First-principles data

formula; case; functional; remark; result
low-density a-InGaZnO4 model with ρ = 4.75 g·cm⁻³; In atom (bonded to 5 O at 2.08 to 2.27 Å), quenched sample no. 3, free of defects; HSE06 on r2SCAN geometries; "such values missed their lab check, which had only other elements; a learned potential made the glass"; ¹¹⁵In NQCC (C_Q) -51 MHz
amorphous mixed oxide of indium, gallium and zinc in the atomic proportions 2:1:1; "In atom (bonded to 5 O; 3.95 Å from the defect) at an O vacancy holding two H (charge 0; as two H on metals; the missing O was bonded to 2 Ga and 1 Zn; nearest metals Ga at 1.9 Å, Zn at 1.9 Å, Ga at 2.2 Å, Ga at 2.8 Å and In at 3.6 Å)"; HSE06 on r2SCAN geometries; "such values missed their lab check, which had only other elements; a learned potential made the glass; includes a lasting rearrangement of the glass"; ¹¹⁵In NQCC (C_Q) 145 MHz
In2O3 (amorphous); "In atom (bonded to 4 O; 2.75 Å from the defect) at an O vacancy holding two H (charge +2; as one H on metal and a hydroxyl; the missing O was bonded to 4 In; nearest metals In at 1.9 Å, In at 2.2 Å, In at 2.3 Å, In at 2.5 Å and In at 3.7 Å)"; LAK on r2SCAN geometries; "such values missed their lab check, which had only other elements; a learned potential made the glass; the sign means little, as η is near 1"; ¹¹⁵In NQCC (C_Q) 185 MHz
amorphous mixed oxide of indium, gallium and zinc in the atomic proportions 10:1:1; "In atom (bonded to 5 O; 3.79 Å from the defect) at an O vacancy holding one H (charge -1; as H on metal; the missing O was bonded to 4 In; nearest metals In at 1.7 Å, In at 1.9 Å, In at 2.2 Å, In at 3.1 Å and In at 3.7 Å)"; HSE06 on r2SCAN geometries; "such values missed their lab check, which had only other elements; a learned potential made the glass; it may ionize in a larger cell; metals trap two of the electrons, and in HSE06 such forms are almost never as stable as charge +1"; ¹¹⁵In NQCC (C_Q) 198 MHz
amorphous In-Ga-Zn oxide (In:Ga:Zn = 3:1:2); In atom (bonded to 6 O at 2.13 to 2.28 Å), defect-free, quenched sample 7; DFT-r2SCAN; "such values missed their lab check, which had only other elements; a learned potential made the glass"; "¹¹⁵In NQCC (C_Q) 75 MHz; quadrupole asymmetry parameter η 0.81"
amorphous mixed oxide of indium, gallium and zinc in the atomic proportions 4:2:3; "In atom (bonded to 6 O; 3.47 Å from the defect) at interstitial H (charge -1; as a hydroxyl; nearest metals In at 2.6 Å, In at 2.8 Å, Zn at 2.8 Å, In at 2.9 Å and Zn at 3.0 Å)"; LAK on r2SCAN geometries; "such values missed their lab check, which had only other elements; a learned potential made the glass; it may ionize in a larger cell; metals trap two of the electrons, and in HSE06 such forms are almost never as stable as charge +1"; ¹¹⁵In NQCC (C_Q) -198 MHz